First-principles data

formula & symmetry & system & method & remark & result \\
\hline
CePdBi2 & P4/nmm & - & r2SCAN meta-GGA & - & density 10.32 g/cm³; energy above competing phases 22 meV/atom; cohesive energy 3.91 eV/atom; states at Fermi level 0.69 per eV per atom \\
IrZr$_{2}$ & I4/mcm & - & DFT (PBE) & - & volume 20.4 Å³/atom \\
InSe with 10% GaSe, doped with 10^17.6 cm⁻³ Cd, grown at 650 °C with anion share 0.9 & - & - & our DFT code (r2SCAN) & in holes, at the solubility limit & log10 of the doping limit per cm³ 17.59 \\
BiPd$_{2}$Lu$_{5}$ & I4/mcm & - & r2SCAN meta-GGA & - & density 11.08 g/cm³; energy above competing phases -4 meV/atom; cohesive energy 4.74 eV/atom; states at Fermi level 0.51 per eV per atom \\
Sc2SnC & P63/mmc & - & r2SCAN meta-GGA & - & energy of formation -0.79 eV/atom \\
ZnIrZr & Pnma & - & DFT (PBEsol) & - & density 11.55 g/cm³; states at Fermi level 0.44 per eV per atom \\
B2 LiMg & Pm-3m & face: (1 0 0) & PET-OMat, on slabs that it relaxed and DFT didn't & - & mean surface energy of the equilibrium shape, from slabs that a learned potential alone relaxed 0.62 J/m²; share of the equilibrium shape on its main form of face, from slabs that a learned potential alone relaxed 59 %; flatness of the equilibrium shape, from slabs that a learned potential alone relaxed 1; elongation of the equilibrium shape, from slabs that a learned potential alone relaxed 1; sphericity of the equilibrium shape, from slabs that a learned potential alone relaxed 0.96; share of the equilibrium shape on {100}, from slabs that a learned potential alone relaxed 22 % \\
CoBiO$_{3}$ & Pnma & - & r2SCAN+U & - & volume 11.8 Å³/atom \\
BiAuRa & P6$_{3}$/mmc & - & r2SCAN+rVV10 & - & energy of formation -0.83 eV/atom \\
TlPd$_{3}$H & Pm-3m & (100) facet & r2SCAN+rVV10 & - & surface energy 1.58 J/m2 \\
LiLaSn & F-43m & - & DFT (PBE) & - & energy of formation -0.48 eV/atom \\
Zn$_{2}$ErSi$_{2}$ & I4/mmm & - & r2SCAN meta-GGA & - & density 6.90 g/cm³; energy above competing phases 103 meV/atom; states at Fermi level 0.33 per eV per atom \\
defect chalcopyrite Ga$_{2}$ZnS$_{4}$ & I-4 & - & HSE06+D3 & - & volume 20.2 Å³/atom \\
AlInO$_{3}$ & R3m & - & r2SCAN meta-GGA & - & energy of formation -2.54 eV/atom \\
ZnTe, doped with 10^19.8 cm⁻³ P and 10^17.5 cm⁻³ S, grown at 1000 °C with anion share 0.2 & - & - & VASP (PBEsol) & - & log10 of the holes per cm³ 19.80; log10 of the compensating charge per cm³ 15.43; log10 of the solubility per cm³ 20.35; supersaturation -0.315 eV \\
RhAcGe & P4/nmm & - & r2SCAN meta-GGA & - & energy of formation -0.84 eV/atom \\
B2 RhAl & Pm-3m & (211) surface & DFT (PBE) & - & surface energy 2.04 J/m2 \\
spinel Sc$_{2}$ZnO$_{4}$ & - & - & r2SCAN meta-GGA & - & static permittivity 15.5 \\
Ca2Si3 & Cmcm & (131) surface & r2SCAN meta-GGA & - & work function 3.67 eV \\
Sn$_{4}$Ir$_{4}$LaBa & P4mm & (100) facet & DFT (PBE) & - & surface energy 0.86 J/m2 \\
Pt$_{3}$NaO$_{4}$ & Pm-3n & (110) facet & r2SCAN+rVV10 & - & surface energy 2.02 J/m2 \\
Si: silicon with 1 As and 3 Si added, in charge state +2, structure 73aafb & - & - & our DFT code (PBEsol) & - & energy from the start -0.52 eV \\
Ba center in 10-nm-thick Ga$_{23}$In$_{13}$N$_{36}$ & - & - & VASP (PBE+U) & - & level above the valence edge 0.9486 eV; log10 of the SRH lifetime -7.54 s; log10 of the internal quantum efficiency at 10 A/cm² 0.556 % \\
LiVO$_{3}$·H$_{2}$O & P2$_{1}$ & - & r2SCAN meta-GGA & - & volume 9.7 Å³/atom \\